First-principles data

orthorhombic AgCu2GaS4 (space group No. 31), neutral V_Cu defect, 32-atom supercell; optB88-vdW; N(E) within ~0.4 eV of EF: 0.720 states/eV per atom
trigonal Ga3Se2S (space group No. 156), P_S defect (site 2 of 2), 1 out of 6; r2SCAN+rVV10 (remark: doubtful); net spin magnetization integrated over the cell: 0.125 μB; maximum local spin moment: 0.040 μB
tetragonal LuSi2TaO8 (space group No. 119), neutral V_O defect (site 2 of 2), 36-atom cell, chemical potentials of the pure elements; DFT-PBEsol; defect formation energy: 5.35 eV
Cu3Au-type MnPt3, Ni_Mn defect, 1 out of 8; DFT-HSE06; N(E) within ~0.4 eV of EF: 0.532 states/eV per atom; maximum local spin moment: 4.308 μB
CuSnSb (space group F-43m), (110) surface, 6.9 Å film; DFT-r2SCAN; work function: 4.36 eV
cubic PdHg (space group No. 198), (001)-oriented surface, 13.0 Å slab; BLYP (remark: doubtful: it includes the strain energy of another functional's geometry); surface formation energy: 0.52 J m-2
TaRu3 (space group R-3m), (0001) surface, 21.9 Å film; DFT-PBEsol; N(E) within ~0.2 eV of EF: 1.047 states/eV per atom
orthorhombic yttrium(III) telluride (Y2Te3) (space group No. 70), Sc_Y defect (site 1 of 2), 1 out of 16; evGW0@PBEsol; calculated largest gap near EF: 1.308 eV; calculated gap between the highest occupied and lowest unoccupied levels: 1.308 eV
NiSn, film, in (11-20) orientation,, around 14 angstroms thick, outermost tin swapped out for antimony; DFT-PBEsol; ⟨dNN⟩: 2.528 Å; thickness d from the bottommost to the topmost atom: 11.81 Å; separation between a replacement atom and the closest atom in the rest of the thin film: 2.512 Å
trigonal Zn8Se3Te5 (space group No. 156), Cl_Te defect (site 5 of 5), 1 out of 15; DFT-PBEsol (remark: doubtful); substitution energy: 0.27 eV
cubic RhAg7 (space group No. 225); DFT-HSE06; N(E) within ~0.4 eV of EF: 0.312 states/eV per atom
tetragonal indium phosphate (InPO4) (space group No. 141), neutral V_In defect, 36-atom supercell; DFT-PBEsol; net spin magnetization integrated over the cell: 3 μB; maximum local spin moment: 0.323 μB
tetragonal Fe6Co4PtNi (space group No. 99), Ir_Co defect (site 1 of 4), with 12.5% iridium; DFT-PBEsol; N(E) within ~0.4 eV of EF: 0.987 states/eV per atom; spin polarization P close to the Fermi level: -59.59 %; net spin magnetization integrated over the cell: 48.65 μB; maximum local spin moment: 2.910 μB
tetragonal YZrAs (space group No. 129), (100)-oriented surface, 4.1 Å slab; DFT-HSE06; calculated E_gap: 0.00 eV
PbGe3Sn8S8Te2Se2 (space group Cm); PET-MAD-S 1.6 (machine-learned potential); formation energy per atom: -0.35 eV per atom
TaRh2Zn (space group I4/mmm), Pt substituting for Rh, 1 in 16; DFT (LDA) (remark: doubtful: it includes the strain energy of another functional's geometry); substitution energy: -0.12 eV
tetragonal RaCdSbF (space group No. 129), Se_Sb defect, 1 out of 8; DFT-HSE06 (remark: doubtful); substitution energy: -0.26 eV
monoclinic Ga3AlN3P (space group No. 6), neutral N_i defect, 32-atom supercell; DFT (LDA) (remark: doubtful); net spin magnetization integrated over the cell: 0.480 μB; maximum local spin moment: 0.071 μB
cubic RhAuCuZn (space group No. 216), neutral V_Zn defect, 32-atom cell, chemical potentials of the pure elements; r2SCAN+D3(BJ); defect formation energy: 2.15 eV
GeS2 (space group Fdd2), Ti substituting for Ge (site 1 of 2), 1 in 12; vdW-DF3-opt1 (remark: doubtful: it includes the strain energy of another functional's geometry); substitution energy: -2.49 eV
Mg2AgF5 (space group Cmcm), neutral F vacancy (site 1 of 3), 48-atom cell, from the pure elements; DFT-HSE06; defect formation energy: 5.54 eV
AsNbO4 (space group P-1), sheet, 1 layer; HISS+SOC; calculated direct band gap: 5.211 eV; hole conductivity effective mass (directional harmonic mean): 1.881 m₀
tetragonal Er2Ru3AuSn2 (space group No. 115); DFT-r2SCAN; net spin moment: 0.77 μ_B/atom
orthorhombic K2CuNbS4 (space group No. 70), (100)-oriented surface, 5.5 Å slab; DFT-r2SCAN; surface formation energy: 1.01 J m-2
MgInAl (space group P4/nmm), (100) surface, 10.8 Å film; HSE12s; N(E) within ~0.2 eV of EF: 0.465 states/eV per atom
orthorhombic yttrium indium oxide (YInO3) (space group No. 62), (001)-oriented surface, 5.5 Å slab; DFT-PBEsol; VBM depth below vacuum: 5.99 eV
monoclinic Ir3Ni7 (space group No. 12); DFT-PBEsol; mean atomic volume: 11.5 A^3/atom
Ni10Al2Se3S (space group Amm2); DFT (LDA) (remark: doubtful: it includes the strain energy of another functional's geometry); formation energy per atom: -0.43 eV per atom
rhombohedral Ta4Nb3C7 (space group No. 166), Ge_C defect (site 2 of 4), with 3.57% germanium; DFT-r2SCAN; lattice parameter a: 3.181 Å; cell parameter along the c axis: 54.62 Å; average bond length at the dopant site (6 nearest neighbors): 2.452 Å; change in cell volume per atom: 2.009 %
In5N2P3 (space group Cm), neutral In vacancy (site 2 of 5), 30-atom cell, from the pure elements; PET-OMat-S (machine-learned potential); defect formation energy: 2.02 eV
rhombohedral Ti6Ni7 (space group No. 166); DFT (LDA) (remark: doubtful: it includes the strain energy of another functional's geometry); formation energy per atom: -0.40 eV per atom
stannite Cu2HgGeS4, Pb_Hg defect, 1 out of 4; r2SCANh; calculated largest gap near EF: 0.669 eV; calculated gap between the highest occupied and lowest unoccupied levels: 0.669 eV [observed: undoped Cu2HgGeS4 (high-temperature orthorhombic, Pmn21): band gap 1.6 eV]